monoclinic HfO2 (P21/c), interstitial Ag, charge 0, spin 1/2, about C1 symmetry | DD-PBE0 on HSE06 geometries (remark: this charge is never the stable one) | net unpaired spin on all silver atoms combined 0.22 electrons | net unpaired spin on all hafnium atoms combined 0.38 electrons | net unpaired spin on all oxygen atoms combined 0.40 electrons